Simulation summary

r2SCAN on r2SCAN+rVV10 geometries predicts that a slab model of the tetragonal Hf$_{0.5}$Zr$_{0.5}$O$_2$ (101) surface (P42/nmc, free-standing, 6 cation layers) (Miller indices referred to a 3.6 × 3.6 × 5.2 Å cell, Hf and Zr alternating plane by plane, unpassivated, 1 Ca on Hf sites and 1 O vacancy per 45 Å² surface cell, dopants in the central layers) (remark: not checked against measurements; the doped film is only metastable; includes a rearrangement of a face) has a solution energy (taking up rock-salt CaO and giving off monoclinic HfO2) of -0.160 eV per Ca and a magnitude of the change on doping in the vacuum-level step of 0.31 eV.